Computed values

We ran DFT-r2SCAN on Bi₂Te₃O₁₂ (#164) and found that its density is 5.74 g/cc, its decomposition energy ΔE_d (compound minus competing phases) is 9 meV/atom and its E_coh is 3.77 eV/atom.